Calculated properties

## tetragonal W4N3 (I4/mmm, No. 139), 4 GPa
PBE results
calculated bandgap: 0.0 eV

## trigonal Cd4Hg2SeS5 (P3m1, No. 156), ε_biax = +4.5% in the (11-20) plane, all other strains zero
HSEsol results
remark: doubtful: the step to a band edge, which was taken from another method's bands, may not hold here
calculated bandgap: 0.7 eV